DFT results

When Ag7Au2 (space group #162) is calculated with DFT (r2SCAN), the ωp is 7.95 eV, the rms band velocity at the Fermi level is 12.8 ×10⁵ m/s, the ρ0λ product is 10.3 ×10⁻¹⁶ Ω m², the plasma frequency along the direction where it is lowest is 7.33 eV, the maximum plasma frequency is 8.24 eV and the ρλ product along the best axis is 9.63 ×10⁻¹⁶ Ω m².

When Pd2Zn3Al (space group #15) is calculated with DFT (r2SCAN), the ωp is 6.17 eV, the rms band velocity at the Fermi level is 9.48 ×10⁵ m/s, the ρ0λ product is 12.7 ×10⁻¹⁶ Ω m², the plasma frequency along the direction where it is lowest is 4.90 eV, the maximum plasma frequency is 6.74 eV and the ρλ product along the best axis is 10.9 ×10⁻¹⁶ Ω m².

When La2Ru (space group Pnma) is calculated with DFT (r2SCAN), the ωp is 1.90 eV, the rms band velocity at the Fermi level is 3.12 ×10⁵ m/s, the ρ0λ product is 46.5 ×10⁻¹⁶ Ω m², the plasma frequency along the direction where it is lowest is 1.59 eV, the maximum plasma frequency is 2.21 eV and the ρλ product along the best axis is 35.8 ×10⁻¹⁶ Ω m².

We ran DFT (r2SCAN) on Hf5Ru6Sn (space group Immm) and found that its ωp is 1.30 eV, its rms band velocity at the Fermi level is 3.85 ×10⁵ m/s, its ρ0λ product is 120 ×10⁻¹⁶ Ω m², its plasma frequency along the direction where it is lowest is 1.01 eV, its maximum plasma frequency is 1.47 eV and its ρλ product along the best axis is 99.4 ×10⁻¹⁶ Ω m².

When Ti3MnCu2Al3 (space group #189) is calculated with DFT (r2SCAN), the ωp is 2.95 eV, the rms band velocity at the Fermi level is 2.73 ×10⁵ m/s, the ρ0λ product is 17.2 ×10⁻¹⁶ Ω m², the plasma frequency along the direction where it is lowest is 2.50 eV, the maximum plasma frequency is 3.70 eV and the ρλ product along the best axis is 12.2 ×10⁻¹⁶ Ω m².

When Mn2Fe3 (space group #123) is calculated with DFT (r2SCAN), the ωp is 2.61 eV, the rms band velocity at the Fermi level is 2.48 ×10⁵ m/s, the ρ0λ product is 23.2 ×10⁻¹⁶ Ω m², the plasma frequency along the direction where it is lowest is 2.40 eV, the maximum plasma frequency is 2.71 eV and the ρλ product along the best axis is 20.9 ×10⁻¹⁶ Ω m².

When Ba2Au3Bi5 (space group #72) is calculated with r2SCAN+rVV10, the ωp is 3.53 eV, the rms band velocity at the Fermi level is 5.54 ×10⁵ m/s, the ρ0λ product is 24.3 ×10⁻¹⁶ Ω m², the plasma frequency along the direction where it is lowest is 1.98 eV, the maximum plasma frequency is 4.42 eV and the ρλ product along the best axis is 17.0 ×10⁻¹⁶ Ω m².

We ran DFT (r2SCAN) on Sr3ScHf2O9 (space group #164) and found that its ωp is 1.51 eV, its rms band velocity at the Fermi level is 1.99 ×10⁵ m/s, its ρ0λ product is 46.0 ×10⁻¹⁶ Ω m², its plasma frequency along the direction where it is lowest is 1.34 eV, its maximum plasma frequency is 1.59 eV and its ρλ product along the best axis is 42.3 ×10⁻¹⁶ Ω m².

When LaY5Cu4 (space group #123) is calculated with DFT (r2SCAN), the ωp is 3.95 eV, the rms band velocity at the Fermi level is 4.30 ×10⁵ m/s, the ρ0λ product is 14.5 ×10⁻¹⁶ Ω m², the plasma frequency along the direction where it is lowest is 2.65 eV, the maximum plasma frequency is 4.46 eV and the ρλ product along the best axis is 11.2 ×10⁻¹⁶ Ω m².

When La3MgPt (space group #12) is calculated with DFT (r2SCAN), the ωp is 2.41 eV, the rms band velocity at the Fermi level is 2.73 ×10⁵ m/s, the ρ0λ product is 25.5 ×10⁻¹⁶ Ω m², the plasma frequency along the direction where it is lowest is 2.29 eV, the maximum plasma frequency is 2.50 eV and the ρλ product along the best axis is 24.2 ×10⁻¹⁶ Ω m².

When Ti5Mn4Au (space group P4/mmm) is calculated with DFT (r2SCAN), the ωp is 3.60 eV, the rms band velocity at the Fermi level is 3.14 ×10⁵ m/s, the ρ0λ product is 13.2 ×10⁻¹⁶ Ω m², the plasma frequency along the direction where it is lowest is 3.32 eV, the maximum plasma frequency is 3.73 eV and the ρλ product along the best axis is 12.2 ×10⁻¹⁶ Ω m².

We ran DFT (r2SCAN) on Sc2HfZrN4 (space group #10) and found that its ωp is 6.29 eV, its rms band velocity at the Fermi level is 8.77 ×10⁵ m/s, its ρ0λ product is 11.3 ×10⁻¹⁶ Ω m², its plasma frequency along the direction where it is lowest is 6.20 eV, its maximum plasma frequency is 6.45 eV and its ρλ product along the best axis is 10.8 ×10⁻¹⁶ Ω m².

We ran DFT (r2SCAN) on LaMnGe2 (space group #63) and found that its ωp is 2.24 eV, its rms band velocity at the Fermi level is 3.34 ×10⁵ m/s, its ρ0λ product is 36.5 ×10⁻¹⁶ Ω m², its plasma frequency along the direction where it is lowest is 1.94 eV, its maximum plasma frequency is 2.71 eV and its ρλ product along the best axis is 27.8 ×10⁻¹⁶ Ω m².

We ran DFT (r2SCAN) on CaLaMgAg (space group #99) and found that its ωp is 3.45 eV, its rms band velocity at the Fermi level is 4.26 ×10⁵ m/s, its ρ0λ product is 19.1 ×10⁻¹⁶ Ω m², its plasma frequency along the direction where it is lowest is 2.49 eV, its maximum plasma frequency is 3.84 eV and its ρλ product along the best axis is 15.2 ×10⁻¹⁶ Ω m².

When CaNi4Ge6 (space group #121) is calculated with DFT (r2SCAN), the ωp is 3.73 eV, the rms band velocity at the Fermi level is 4.34 ×10⁵ m/s, the ρ0λ product is 16.6 ×10⁻¹⁶ Ω m², the plasma frequency along the direction where it is lowest is 3.55 eV, the maximum plasma frequency is 3.82 eV and the ρλ product along the best axis is 16.1 ×10⁻¹⁶ Ω m².

We ran r2SCAN+rVV10 on Y6MgTe8 (space group Fm-3m) and found that its ωp is 3.92 eV, its rms band velocity at the Fermi level is 7.77 ×10⁵ m/s and its ρ0λ product is 25.5 ×10⁻¹⁶ Ω m².

We ran r2SCAN+rVV10 on Ce2Pb3Bi3 (space group #47) and found that its ωp is 4.16 eV, its rms band velocity at the Fermi level is 5.23 ×10⁵ m/s, its ρ0λ product is 17.0 ×10⁻¹⁶ Ω m², its plasma frequency along the direction where it is lowest is 3.77 eV, its maximum plasma frequency is 4.40 eV and its ρλ product along the best axis is 15.7 ×10⁻¹⁶ Ω m².

When InTa3S6 (space group P63/mcm) is calculated with DFT (r2SCAN), the ωp is 2.66 eV, the rms band velocity at the Fermi level is 3.83 ×10⁵ m/s, the ρ0λ product is 26.9 ×10⁻¹⁶ Ω m², the plasma frequency along the direction where it is lowest is 0.97 eV, the maximum plasma frequency is 3.19 eV and the ρλ product along the best axis is 18.6 ×10⁻¹⁶ Ω m².

When La2YInC (space group #123) is calculated with DFT (r2SCAN), the ωp is 1.35 eV, the rms band velocity at the Fermi level is 2.34 ×10⁵ m/s, the ρ0λ product is 72.1 ×10⁻¹⁶ Ω m², the plasma frequency along the direction where it is lowest is 1.27 eV, the maximum plasma frequency is 1.39 eV and the ρλ product along the best axis is 70.9 ×10⁻¹⁶ Ω m².

We ran DFT (r2SCAN) on LaPd2Pt3 (space group #191) and found that its ωp is 4.62 eV, its rms band velocity at the Fermi level is 4.64 ×10⁵ m/s, its ρ0λ product is 11.6 ×10⁻¹⁶ Ω m², its plasma frequency along the direction where it is lowest is 4.32 eV, its maximum plasma frequency is 5.16 eV and its ρλ product along the best axis is 8.32 ×10⁻¹⁶ Ω m².

When PdPt6Al (space group #123) is calculated with DFT (r2SCAN), the ωp is 5.33 eV, the rms band velocity at the Fermi level is 4.15 ×10⁵ m/s, the ρ0λ product is 7.78 ×10⁻¹⁶ Ω m², the plasma frequency along the direction where it is lowest is 5.05 eV, the maximum plasma frequency is 5.47 eV and the ρλ product along the best axis is 7.57 ×10⁻¹⁶ Ω m².

When Ru2Zn3Sn2 (space group #62) is calculated with DFT (r2SCAN), the ωp is 3.69 eV, the rms band velocity at the Fermi level is 5.78 ×10⁵ m/s, the ρ0λ product is 21.4 ×10⁻¹⁶ Ω m², the plasma frequency along the direction where it is lowest is 1.67 eV, the maximum plasma frequency is 5.62 eV and the ρλ product along the best axis is 9.34 ×10⁻¹⁶ Ω m².

When ScZrPdIn (space group #99) is calculated with DFT (r2SCAN), the ωp is 3.97 eV, the rms band velocity at the Fermi level is 4.18 ×10⁵ m/s, the ρ0λ product is 13.7 ×10⁻¹⁶ Ω m², the plasma frequency along the direction where it is lowest is 3.88 eV, the maximum plasma frequency is 4.15 eV and the ρλ product along the best axis is 13.6 ×10⁻¹⁶ Ω m².

We ran DFT (r2SCAN) on La2NiGe (space group P21/m) and found that its ωp is 2.11 eV, its rms band velocity at the Fermi level is 2.37 ×10⁵ m/s, its ρ0λ product is 28.4 ×10⁻¹⁶ Ω m², its plasma frequency along the direction where it is lowest is 1.81 eV, its maximum plasma frequency is 2.46 eV and its ρλ product along the best axis is 22.0 ×10⁻¹⁶ Ω m².

When Ca2Ag4In3 (space group #64) is calculated with DFT (r2SCAN), the ωp is 4.61 eV, the rms band velocity at the Fermi level is 7.07 ×10⁵ m/s, the ρ0λ product is 17.4 ×10⁻¹⁶ Ω m², the plasma frequency along the direction where it is lowest is 4.53 eV, the maximum plasma frequency is 4.71 eV and the ρλ product along the best axis is 16.3 ×10⁻¹⁶ Ω m².

When V2CoRh6 (space group #69) is calculated with DFT (r2SCAN), the ωp is 4.80 eV, the rms band velocity at the Fermi level is 4.11 ×10⁵ m/s, the ρ0λ product is 9.80 ×10⁻¹⁶ Ω m², the plasma frequency along the direction where it is lowest is 4.06 eV, the maximum plasma frequency is 5.29 eV and the ρλ product along the best axis is 8.30 ×10⁻¹⁶ Ω m².

We ran DFT (r2SCAN) on ordered TiGe0.5Si0.5 (space group #38) and found that its ωp is 2.59 eV, its rms band velocity at the Fermi level is 3.65 ×10⁵ m/s, its ρ0λ product is 28.5 ×10⁻¹⁶ Ω m², its plasma frequency along the direction where it is lowest is 2.47 eV, its maximum plasma frequency is 2.80 eV and its ρλ product along the best axis is 25.3 ×10⁻¹⁶ Ω m².

We ran DFT (r2SCAN) on Hf2Rh3Sn2 (space group R3m) and found that its ωp is 1.89 eV, its rms band velocity at the Fermi level is 2.38 ×10⁵ m/s, its ρ0λ product is 34.6 ×10⁻¹⁶ Ω m², its plasma frequency along the direction where it is lowest is 1.73 eV, its maximum plasma frequency is 1.96 eV and its ρλ product along the best axis is 32.5 ×10⁻¹⁶ Ω m².

We ran DFT (r2SCAN) on Sc2MgAg (space group #123) and found that its ωp is 4.06 eV, its rms band velocity at the Fermi level is 4.06 ×10⁵ m/s, its ρ0λ product is 12.9 ×10⁻¹⁶ Ω m², its plasma frequency along the direction where it is lowest is 3.44 eV, its maximum plasma frequency is 4.34 eV and its ρλ product along the best axis is 11.0 ×10⁻¹⁶ Ω m².

When Mg3Au2Ga2 (space group #65) is calculated with DFT (r2SCAN), the ωp is 7.66 eV, the rms band velocity at the Fermi level is 11.8 ×10⁵ m/s, the ρ0λ product is 10.4 ×10⁻¹⁶ Ω m², the plasma frequency along the direction where it is lowest is 7.42 eV, the maximum plasma frequency is 8.02 eV and the ρλ product along the best axis is 9.71 ×10⁻¹⁶ Ω m².

When Ta5RhIr4 (space group #123) is calculated with DFT (r2SCAN), the ωp is 7.11 eV, the rms band velocity at the Fermi level is 6.69 ×10⁵ m/s, the ρ0λ product is 6.90 ×10⁻¹⁶ Ω m², the plasma frequency along the direction where it is lowest is 6.37 eV, the maximum plasma frequency is 7.46 eV and the ρλ product along the best axis is 6.12 ×10⁻¹⁶ Ω m².

We ran DFT (r2SCAN) on Zr6Pt7Ga16 (space group #225) and found that its ωp is 2.80 eV, its rms band velocity at the Fermi level is 4.20 ×10⁵ m/s and its ρ0λ product is 30.2 ×10⁻¹⁶ Ω m².